Calculated properties

[PBEsol] tetragonal yttrium scandium oxide Y2Sc2O (space group P4/mmm, No. 123), indium replacing scandium (In_Sc) (12-fold site), 1 in 12: average DOS within approximately ±0.4 eV of the Fermi level = 1.056 states/eV per atom
[r2SCAN] tetragonal Sc5HfCu4 intermetallic (space group P4/mmm, No. 123), zirconium replacing hafnium (Zr_Hf), 1 in 4: unit-cell edge length a = 3.217 Å, c-axis lattice parameter = 17.63 Å, average nearest-neighbor distance at the 12-coordinate dopant site = 3.216 Å, lattice volume change on a per-atom basis = 0.163 %
[PBEsol] orthorhombic RhCo2Ir6 intermetallic (space group Immm, No. 71): calculated E_g = 0.0 eV
[HSE06] tetragonal scandium copper selenide Sc2CuSe4 (space group I4_1/amd, No. 141), chlorine replacing selenium (Cl_Se), 1 in 16: average DOS within approximately ±0.4 eV of the Fermi level = 0.334 states/eV per atom